First-principles data

We ran ωB97X-D3(BJ) on gaseous SiCpCl2⁺ (singlet, cation of: dichloro(cyclopentadienyl)silicon) and found that its zero-point energy is 2.422 eV.
When gaseous MoO2Cl2(OMe2) (name: dichloro(dimethyl ether)dioxomolybdenum) is calculated with ωB97X-D3(BJ), the zero-point energy is 2.517 eV.
When gaseous BCl3(OMe2) (name: trichloro(dimethyl ether)boron) is calculated with ωB97X-D3(BJ), the zero-point energy is 2.493 eV.
We ran ωB97X-D3(BJ) on gaseous Sn(allyl)2⁻ (doublet, rearranged, anion of: bis(allyl)tin) and found that its zero-point energy is 3.759 eV.
We ran ωB97X-D3(BJ) on gaseous GaH2(NiPr2)⁺ (doublet, cation of: (diisopropylamido)dihydridogallium) and found that its zero-point energy is 5.684 eV.
When gaseous TaOCl (name: chlorooxotantalum) is calculated with ωB97X-D3(BJ) (remark: a ground state's spin is unsure; lacks the spin-orbit correction), the zero-point energy is 0.100 eV.
When gaseous SiMe(OMe)2⁻ (singlet, anion of: dimethoxo(methyl)silicon) is calculated with ωB97X-D3(BJ), the zero-point energy is 3.264 eV.
When gaseous TaCl2⁺ (triplet, cation of: tantalum dichloride) is calculated with ωB97X-D3(BJ), the zero-point energy is 0.064 eV.
When gaseous InCl2(NH2) (name: amidodichloroindium) is calculated with ωB97X-D3(BJ), the zero-point energy is 0.748 eV, the lowest harmonic wavenumber is 92 cm-1 and the highest harmonic wavenumber is 3696 cm-1.
When gaseous AlBr2⁺ (singlet, cation of: aluminium dibromide) is calculated with ωB97X-D3(BJ), the zero-point energy is 0.074 eV.
When gaseous MgCl(OSiMe3)⁺ (doublet, cation of: chloro(trimethylsiloxo)magnesium) is calculated with ωB97X-D3(BJ), the zero-point energy is 3.124 eV.
We ran ωB97X-D3(BJ) on gaseous CF3OCHF2 (name: difluoromethyl trifluoromethyl ether) and found that its zero-point energy is 1.167 eV.